{"compound": "ordered Hg0.25Zn0.75Se", "space_group": "P3m1, No. 156", "method": "Stillinger-Weber (force field)", "G_VRH [GPa]": 25.21, "isotropic Young's modulus in the Voigt–Reuss–Hill (VRH) scheme [GPa]": 66.55, "elastic constant C11 [GPa]": 104.3, "elastic constant C12 [GPa]": 47.43, "elastic constant C13 [GPa]": 40.06, "elastic constant C33 [GPa]": 92.72}
{"compound": "Hf3ZrMn2GaSb2", "space_group": "Amm2, No. 38", "method": "PET-OMat-S (machine-learned potential)", "remark": "not the ground state", "G_VRH [GPa]": 26.20, "isotropic Young's modulus in the Voigt–Reuss–Hill (VRH) scheme [GPa]": 71.83, "maximum zone-centre vibrational frequency of the computational cell [1/cm]": 274.9, "Poisson's ratio (Voigt–Reuss–Hill average)": 0.371, "speed of sound (longitudinal, polycrystalline) [km s⁻¹]": 3.685, "aggregate shear-wave velocity V_S [km s⁻¹]": 1.669}
{"compound": "BiInS3", "space_group": "Pnma, No. 62", "method": "DFT (PBEsol)", "G_VRH [GPa]": 16.85, "isotropic Young's modulus in the Voigt–Reuss–Hill (VRH) scheme [GPa]": 44.41, "Poisson's ratio (Voigt–Reuss–Hill average)": 0.318, "speed of sound (longitudinal, polycrystalline) [km s⁻¹]": 3.267, "aggregate shear-wave velocity V_S [km s⁻¹]": 1.688}
{"compound": "TaNb2Ru5", "space_group": "Pbam, No. 55", "method": "PET-MAD-S 1.6 (machine-learned potential)", "G_VRH [GPa]": 103.4, "isotropic Young's modulus in the Voigt–Reuss–Hill (VRH) scheme [GPa]": 266.6, "Poisson's ratio (Voigt–Reuss–Hill average)": 0.289, "speed of sound (longitudinal, polycrystalline) [km s⁻¹]": 5.425, "aggregate shear-wave velocity V_S [km s⁻¹]": 2.957, "θ_D from elastic constants [K]": 395.5}